Simulation summary

## Cd1 Cu2 O4 Sn1 [C2/m, no. 12], -2% biaxial strain in the (001) plane
PBE+D3(BJ) results
energy relative to the unstrained structure: 7.330 meV atom⁻¹
mean biaxial stress (tension positive): -4.037 GPa

## Si1 Sn3 [P-4m2, no. 115], +1.6% uniaxial strain along [110]
WC results
energy relative to the unstrained structure: 1.246 meV atom⁻¹
uniaxial stress (tension positive): 0.831 GPa

## Sb2 Se5 Sn2 [Cm, no. 8], -3% uniaxial strain along [100]
SevenNet-0 (machine-learned potential) results
energy relative to the unstrained structure: 2.861 meV atom⁻¹
uniaxial stress (tension positive): -1.041 GPa

## CoNiCu2 [P3m1], -3% biaxial strain in the (0001) plane
EAM (force field) results
energy relative to the unstrained structure: 24.21 meV atom⁻¹
mean biaxial stress (tension positive): -12.08 GPa

## high quartz (SiO₂), -1.6% biaxial strain in the (0001) plane
PBEsol results
energy relative to the unstrained structure: 3.289 meV atom⁻¹
mean biaxial stress (tension positive): -2.281 GPa

## Al1 As3 Ga2 [Imm2, no. 44], +1.6% biaxial strain in the (001) plane, other dimensions held
PBEsol results
energy relative to the unstrained structure: 5.603 meV atom⁻¹
mean biaxial stress (tension positive): 2.403 GPa

## MgSe2O5 [C2/c], +1.2% uniaxial strain along [001]
PBEsol results
energy relative to the unstrained structure: 0.118 meV atom⁻¹
uniaxial stress (tension positive): 0.485 GPa

## ZrNiAl [P-62m], -3% biaxial strain in the (0001) plane
PET-MAD-S 1.6 (machine-learned potential) results
energy relative to the unstrained structure: 2.204 meV atom⁻¹
mean biaxial stress (tension positive): -0.581 GPa